Simulation summary

Cu1 Ga1 Mg2 [Cmcm, No. 63] by r2SCAN meta-GGA → E_form -0.14 eV per atom
Au3 Pd7 Zn2 [Fmmm, No. 69] by r2SCAN meta-GGA → E_form -0.26 eV per atom
Ta2Nb3Ru [Cmmm] by r2SCAN meta-GGA → E_form -0.17 eV per atom
Sr2Pt3InSi4 [P-4m2] by r2SCAN meta-GGA → E_form -0.81 eV per atom